Q: What does DFT (r2SCAN) give for aluminum substituted for tantalum at the (10-11) twin boundary in WC-structured TaN (Ta-site substitution at the loosest site, GB area per solute 0.90 nm²) (remark: not checked against measurements)?
A: The E_seg vs. substitutional solute in bulk TaN (E_seg < 0: segregation favored) is -1.04 eV.